First-principles data

1. CsK2Ag3C6 (C2/m): r²SCAN+rVV10 direction-averaged hole mass m_h (harmonic mean) 1.026 m_0
2. TaSeS (R-3m): rev-vdW-DF2 lattice parameter a 3.401 Å, c-axis lattice parameter 74.38 Å, crystal density 7.807 g cm⁻³, nearest-neighbor distance averaged over all atoms 2.540 Å
3. Sn5Ge2C3 (R3m): r²SCAN volume per atom 21.4 Å³/atom
4. PtAu2Cu4 (Cmmm): PBEsol enthalpy of formation -0.03 eV per atom
5. HfS2 (Pa-3): LDA (remark: doubtful: it includes the strain energy of another functional's geometry) total energy with respect to the Fd-3m structure 231.3 meV/atom
6. Ba2InBiO6 (P4/mmm), P4/mmm atomic arrangement with 67% mixed pairs: PET-OMat-S+D3(BJ) (machine-learned potential) relative energy E_rel (reference: Fm-3m ordering) 15.78 meV/atom
7. Rb2PbCl4 (C2/m): WC calculated minimum direct band gap 3.316 eV
8. YScInN3 (Imm2): PBEsol (remark: doubtful) direction-averaged hole mass m_h (harmonic mean) 0.612 m_0
9. TiV3C3 (R3m), biaxial ε_∥ = -3%, (0001) plane: PBEsol calculated electronic band gap 0.00 eV
10. CsNaInBi (R3m): HSE12 calculated electronic band gap 0.82 eV
11. ZrCo2Ga (Fm-3m), lattice parameters set to ZrPd2Ga values: PBEsol calculated electronic band gap 0.00 eV
12. K2Li2HfS4 (C2/m), lattice parameters set to K2Li2HfSe4 values: HSE06 Debye temperature Θ_D from the average sound velocity 242.3 K
13. CuAlW2O8 (P-3m1): MACE-MPA-0 (machine-learned potential) volume per atom 13.9 Å³/atom
14. Gd2BiO2 (I4/mmm), +2% biaxial strain parallel to (001), zero out-of-plane strain: r²SCAN density of electronic states g(E) within roughly 0.2 eV on either side of the Fermi level 0.133 states/eV per atom, spin polarisation of the electronic states near the Fermi level -3.22 %, highest spin magnetic moment among all atomic sites 6.921 μ_B, energy relative to the unstrained structure 10.10 meV/atom, average in-plane normal stress (+ tensile, − compressive) 3.714 GPa
15. Pd6NiGa (P4/mmm): r²SCAN density of electronic states g(E) within roughly 0.2 eV on either side of the Fermi level 1.444 states/eV per atom
16. Sc4BiS3 (I4/mmm): MACE-MPA-0 (machine-learned potential) Hill-averaged shear modulus G_H 43.11 GPa, isotropic Young's modulus in the Voigt–Reuss–Hill (VRH) scheme 109.3 GPa, elastic stiffness c11 179.0 GPa, elastic stiffness c12 21.84 GPa, elastic stiffness c13 26.63 GPa, elastic stiffness c33 198.9 GPa